Calculations on Pt3Se4Te2 [P3m1, #156] (+1.6% strain along the [11-20] axis, no transverse cell relaxation) with rVV10 yield a D(E) averaged from about 0.2 eV below to about 0.2 eV above E_F of 0.358 states/eV per atom, an E(ε) − E(0) of 2.710 meV/atom and a uniaxial tensile stress (negative in compression) of 2.309 GPa. With MACE-MPA-0 (machine-learned potential), we obtain for HfScAu8Zn2 [P-1, #2] (P = 3 GPa) a lowest Γ-point phonon frequency excluding acoustic modes (imaginary reported as negative) of 42.30 1/cm.